Cu₂HgBr₂ClI in P1, #1; B1WC (remark: doubtful: it includes the strain energy of another functional's geometry); ΔH_mix relative to Cu₂HgBr₃I (P1) and Cu₂HgCl₃I (P1): -0.052 meV/atom